r2SCAN+rVV10 run on bare (110) face of molybdenum, reaction ZnEt2 → C4H9Zn* + H* (by C-H scission; ZnEt2 = diethylzinc) at a full inhibitor layer of aniline (bound by aniline → C6H6N* + ½ H2; 2.6 per nm²), 1.54 nm² supercell (remark: the inhibitors move aside, over an unknown barrier) finished: Bader partial charge on the reacting Mo atom in the transition-state structure = 0.70 e, Bader partial charge on the reacting C atom in the transition-state structure = -0.44 e, Bader partial charge on the reacting H atom in the transition-state structure = -0.20 e